At the HSE06 + SOC level, free carriers (electrons) in HfTi$_{2}$Ni$_{4}$As$_{4}$ (space group Pm) shows a thermopower S with 1e+18 carriers/cm³ at 600 K of -2 μV/K, a thermopower S with 1e+19 carriers/cm³ at 600 K of -2 μV/K, a thermopower S with 1e+20 carriers/cm³ at 600 K of -8 μV/K and a thermopower S with 1e+21 carriers/cm³ at 600 K of -41 μV/K.
According to HSE06 + SOC, free carriers (electrons) in lutetium pyrogermanate (space group P4$_{1}$2$_{1}$2) has a thermopower S with 1e+18 carriers/cm³ at 600 K of -469 μV/K, a thermopower S with 1e+19 carriers/cm³ at 600 K of -274 μV/K and a thermopower S with 1e+20 carriers/cm³ at 600 K of -108 μV/K.
At the HSE06 + SOC level, electrons in AlSiTe3 (space group P-31m) shows a thermopower S with 1e+18 carriers/cm³ at 600 K of -603 μV/K, a thermopower S with 1e+19 carriers/cm³ at 600 K of -406 μV/K, a thermopower S with 1e+20 carriers/cm³ at 600 K of -220 μV/K and a thermopower S with 1e+21 carriers/cm³ at 600 K of -84 μV/K.
According to r2SCAN + SOC, electrons in C8H6CdCl2N4 (space group Cmcm) has a thermopower S with 1e+18 carriers/cm³ at 600 K of -739 μV/K, a thermopower S with 1e+19 carriers/cm³ at 600 K of -541 μV/K, a thermopower S with 1e+20 carriers/cm³ at 600 K of -342 μV/K and a thermopower S with 1e+21 carriers/cm³ at 600 K of -136 μV/K.